Simulation summary

HISS + transition-state theory with r2SCAN prefactors gives interstitial H in amorphous Ga-Zn oxide (Ga:Zn = 1:5) (150-atom sample no. 2) (remark: a learned potential made the glass; the activation energy is too high, to judge by measurements) a log10(D [cm²/s]) (q = +1, T = 100 °C) of -19.7, a log10(D [cm²/s]) (q = +1, T = 200 °C) of -15.8, a log10(D [cm²/s]) (q = +1, T = 300 °C) of -13.3 and a log10(D [cm²/s]) (q = +1, T = 400 °C) of -11.5.
DD-PBE0 + transition-state theory with r2SCAN prefactors predicts that H interstitial in amorphous In-Ga-Zn-O (In:Ga:Zn = 2:1:2) (model 6 (161 atoms/cell)) (remark: a learned potential made the glass; the activation energy is too high, to judge by measurements) has a log10(D [cm²/s]) (q = +1, T = 100 °C) of -19.7, a log10(D [cm²/s]) (q = +1, T = 200 °C) of -15.9, a log10(D [cm²/s]) (q = +1, T = 300 °C) of -13.4 and a log10(D [cm²/s]) (q = +1, T = 400 °C) of -11.6.
HISS + transition-state theory with r2SCAN prefactors predicts that V_O in a-In-Ga-Zn-O (In:Ga:Zn = 1:2:1) (model 7 (171 atoms/cell)) (remark: a learned potential made the glass; not checked against measurements) has a log10(D [cm²/s]) (q = +2, T = 100 °C) of -28.7, a log10(D [cm²/s]) (q = +2, T = 200 °C) of -22.8, a log10(D [cm²/s]) (q = +2, T = 300 °C) of -18.9 and a log10(D [cm²/s]) (q = +2, T = 400 °C) of -16.2.
DD-PBE0 + transition-state theory with r2SCAN prefactors predicts that H interstitial in amorphous In-Ga-Zn-O (In:Ga:Zn = 1:3:6) (averaged over samples) (remark: a learned potential made the glass; the activation energy is too high, to judge by measurements) has a log₁₀ D_eff (cm² s⁻¹) at 100 °C, accounting for trapping in charge state -1, with the Fermi level at the conduction-band minimum of -20.9, a log₁₀ D_eff (cm² s⁻¹) at 200 °C, accounting for trapping in charge state -1, with the Fermi level at the conduction-band minimum of -16.7, a log₁₀ D_eff (cm² s⁻¹) at 300 °C, accounting for trapping in charge state -1, with the Fermi level at the conduction-band minimum of -14.0 and a log₁₀ D_eff (cm² s⁻¹) at 400 °C, accounting for trapping in charge state -1, with the Fermi level at the conduction-band minimum of -12.1.
DD-PBE0 + transition-state theory with r2SCAN prefactors gives H interstitial defect in amorphous InGaZnO4, cooling rate = 270 K/ps (model 7 (168 atoms/cell)) (remark: a learned potential made the glass; the activation energy is too high, to judge by measurements) a log10(D [cm²/s]) (q = +1, T = 100 °C) of -18.5, a log10(D [cm²/s]) (q = +1, T = 200 °C) of -14.7, a log10(D [cm²/s]) (q = +1, T = 300 °C) of -12.2 and a log10(D [cm²/s]) (q = +1, T = 400 °C) of -10.5.
HISS + transition-state theory with r2SCAN prefactors gives H interstitial in amorphous In-Ga-Zn-O (In:Ga:Zn = 1:1:2) (model 8 (162 atoms/cell)) (remark: a learned potential made the glass; the activation energy is too high, to judge by measurements) a log10(D [cm²/s]) (q = +1, T = 100 °C) of -17.2, a log10(D [cm²/s]) (q = +1, T = 200 °C) of -13.9, a log10(D [cm²/s]) (q = +1, T = 300 °C) of -11.8 and a log10(D [cm²/s]) (q = +1, T = 400 °C) of -10.4.
HSE06 + transition-state theory with r2SCAN prefactors gives V_O in a-In-Ga-Zn-O (In:Ga:Zn = 10:1:1) (model 2 (177 atoms/cell)) (remark: a learned potential made the glass; not checked against measurements; the highest saddle's energy is only estimated) a log10(D [cm²/s]) (q = +2, T = 100 °C) of -19.9, a log10(D [cm²/s]) (q = +2, T = 200 °C) of -16.1, a log10(D [cm²/s]) (q = +2, T = 300 °C) of -13.6 and a log10(D [cm²/s]) (q = +2, T = 400 °C) of -11.8.
r2SCAN + transition-state theory gives an O vacancy in amorphous In-Ga oxide (In:Ga = 1:5) (180-atom sample no. 2) (remark: a learned potential made the glass; not checked against measurements) a log₁₀ D_eff (cm² s⁻¹) at 100 °C, accounting for trapping in charge state 0, with the Fermi level at the conduction-band minimum of -24.5, a log₁₀ D_eff (cm² s⁻¹) at 200 °C, accounting for trapping in charge state 0, with the Fermi level at the conduction-band minimum of -19.7, a log₁₀ D_eff (cm² s⁻¹) at 300 °C, accounting for trapping in charge state 0, with the Fermi level at the conduction-band minimum of -16.6 and a log₁₀ D_eff (cm² s⁻¹) at 400 °C, accounting for trapping in charge state 0, with the Fermi level at the conduction-band minimum of -14.4.
HSE06 + transition-state theory with r2SCAN prefactors gives an O vacancy in amorphous In-Zn oxide (In:Zn = 1:1) (162-atom sample no. 6) (remark: a learned potential made the glass; not checked against measurements) a log10(D [cm²/s]) (q = +2, T = 100 °C) of -18.6, a log10(D [cm²/s]) (q = +2, T = 200 °C) of -15.2, a log10(D [cm²/s]) (q = +2, T = 300 °C) of -13.0 and a log10(D [cm²/s]) (q = +2, T = 400 °C) of -11.5.
HISS + transition-state theory with r2SCAN prefactors predicts that oxygen vacancy in amorphous In–Ga–O (In:Ga = 1:2) (model 1 (180 atoms/cell)) (remark: a learned potential made the glass; not checked against measurements; a lower path may be missing) has a log10(D [cm²/s]) (q = +2, T = 100 °C) of -21.6, a log10(D [cm²/s]) (q = +2, T = 200 °C) of -17.0, a log10(D [cm²/s]) (q = +2, T = 300 °C) of -13.9 and a log10(D [cm²/s]) (q = +2, T = 400 °C) of -11.8.
r2SCAN + transition-state theory gives V_O in a-In-Ga-Zn-O (In:Ga:Zn = 2:3:1) (model 3 (174 atoms/cell)) (remark: a learned potential made the glass; not checked against measurements) a log₁₀ D_eff (cm² s⁻¹) at 100 °C, accounting for trapping in charge state 0, with the Fermi level at the conduction-band minimum of -20.6, a log₁₀ D_eff (cm² s⁻¹) at 200 °C, accounting for trapping in charge state 0, with the Fermi level at the conduction-band minimum of -16.8, a log₁₀ D_eff (cm² s⁻¹) at 300 °C, accounting for trapping in charge state 0, with the Fermi level at the conduction-band minimum of -14.3 and a log₁₀ D_eff (cm² s⁻¹) at 400 °C, accounting for trapping in charge state 0, with the Fermi level at the conduction-band minimum of -12.6.
HSE06 (relaxed in HSE06) + transition-state theory with r2SCAN prefactors gives oxygen vacancy in amorphous In–Zn–O (In:Zn = 5:1) (averaged over samples) (remark: a learned potential made the glass; not checked against measurements) a log10(D [cm²/s]) (q = +2, T = 100 °C) of -17.1, a log10(D [cm²/s]) (q = +2, T = 200 °C) of -13.8, a log10(D [cm²/s]) (q = +2, T = 300 °C) of -11.6 and a log10(D [cm²/s]) (q = +2, T = 400 °C) of -10.1.
HSE06 (relaxed in HSE06) + transition-state theory with r2SCAN prefactors gives amorphous indium zinc oxide (In:Zn = 1:5 in atomic ratio) with interstitial hydrogen (model 5 (150 atoms/cell)) (remark: a learned potential made the glass; the activation energy is too high, to judge by measurements) a log10(D [cm²/s]) (q = +1, T = 100 °C) of -17.1, a log10(D [cm²/s]) (q = +1, T = 200 °C) of -13.6, a log10(D [cm²/s]) (q = +1, T = 300 °C) of -11.3 and a log10(D [cm²/s]) (q = +1, T = 400 °C) of -9.7.
HSE06 (relaxed in HSE06) + transition-state theory with r2SCAN prefactors gives H interstitial in amorphous In-Ga-Zn-O (In:Ga:Zn = 1:1:4) (model 1 (156 atoms/cell)) (remark: a learned potential made the glass; the activation energy is too high, to judge by measurements) a log10(D [cm²/s]) (q = +1, T = 100 °C) of -15.9, a log10(D [cm²/s]) (q = +1, T = 200 °C) of -12.8, a log10(D [cm²/s]) (q = +1, T = 300 °C) of -10.8 and a log10(D [cm²/s]) (q = +1, T = 400 °C) of -9.4.
DD-PBE0 + transition-state theory with r2SCAN prefactors gives interstitial H in amorphous Ga-Zn oxide (Ga:Zn = 1:2) (156-atom sample no. 3) (remark: a learned potential made the glass; the activation energy is too high, to judge by measurements) a log₁₀ D_eff (cm² s⁻¹) at 100 °C, accounting for trapping in charge state -1, with the Fermi level at the conduction-band minimum of -20.6, a log₁₀ D_eff (cm² s⁻¹) at 200 °C, accounting for trapping in charge state -1, with the Fermi level at the conduction-band minimum of -16.2, a log₁₀ D_eff (cm² s⁻¹) at 300 °C, accounting for trapping in charge state -1, with the Fermi level at the conduction-band minimum of -13.4 and a log₁₀ D_eff (cm² s⁻¹) at 400 °C, accounting for trapping in charge state -1, with the Fermi level at the conduction-band minimum of -11.5.
r2SCAN + transition-state theory gives oxygen vacancy in amorphous In–Ga–O (In:Ga = 3:1) (model 6 (180 atoms/cell)) (remark: a learned potential made the glass; not checked against measurements; corrected for the glass's own relaxation) a log10(D [cm²/s]) (q = +2, T = 100 °C) of -17.5, a log10(D [cm²/s]) (q = +2, T = 200 °C) of -13.9, a log10(D [cm²/s]) (q = +2, T = 300 °C) of -11.6 and a log10(D [cm²/s]) (q = +2, T = 400 °C) of -10.0.